Computed values

Crystal; Symmetry; Case; Functional; Remark; Result; experimental value
ReMoSe4; -; 2D form; PBEsol; -; work function 4.3 eV; -
NbTi; Pm-3m; -; PBEsol; -; "density 6.984 g/cm³; mean distance to the nearest neighbour 2.791 Å"; -
Cd3MgS2Se2; P3m1; -; r2SCAN; -; mean electron mass 0.15 m_e; -
AlGa3In2N6; P3m1; -; PBE; -; energy of formation -0.3 eV/atom; -
4H-Ag; P63/mmc; +1.2% biaxial strain in the (0001) plane; PET-OMat-S (machine-learned potential); -; "energy relative to the unstrained cell 2.048 meV/atom; mean in-plane stress, positive in tension 1.417 GPa"; -
Mg4SrBaSb4; P-3m1; on the lattice of BaSrMg4Bi4; GLLB-SC; -; calculated smallest direct gap 2.483 eV; -
B2 ZnTi; Pm-3m; -; PBEsol; -; "density 6.304 g/cm³; mean distance to the nearest neighbour 2.686 Å; lattice constant a 3.101 Å; mean distance from the Ti site to its 8 nearest neighbours 2.686 Å"; a = 3.146 Å (B2 (CsCl type))
Bi2SbS3; P-3m1; at 0.5 GPa; PBE; doubtful; density of states at the Fermi level 0.587 states/eV per atom; -
ScTi2LaO6; Cm; -; PBEsol; -; energy of formation -3.2 eV/atom; -
MoZrP2; Imm2; -; PBE+rVV10L; -; "density of states within about 0.2 eV of the Fermi level 0.282 states/eV per atom; mean Fermi velocity 2.606 10⁵ m/s"; -
TiSTe; -; 2D form; r2SCAN; -; density of states within about 0.2 eV of the Fermi level 0.283 states/eV per atom; -
CdSe; Fm-3m; started as Pmmn; PBE+D3(BJ); -; bulk modulus 69 GPa; bulk modulus = 74 GPa (6-coordinate, high-pressure phase)